* Ti5In3 (Cmmm), on the lattice of Ti5Mg3: r2SCAN meta-GGA ⟨dNN⟩ 2.862 angstrom, In-site bond length averaged over the 12 nearest neighbours 2.987 angstrom
* Ga3Al5PAs7 (#160), on the lattice of In3Al5PAs7: r2SCAN meta-GGA ⟨dNN⟩ 2.507 angstrom, Ga-site bond length averaged over the 4 nearest neighbours 2.517 angstrom
* KNaMnCl6 (#5), spins 120° spiral: DFT (PBEsol) ⟨dNN⟩ 2.412 angstrom
* InF3 (Pm-3m), on the lattice of ScF3: DFT (PBEsol) ⟨dNN⟩ 2.013 angstrom, In-site bond length averaged over the 6 nearest neighbours 2.013 angstrom